Simulation summary

MACE-MPA-0 (machine-learned potential) predicts that BaRh2Sn (Pmmn, #59) has an energy per atom referenced to the R-3m structure of -2.46 meV/atom.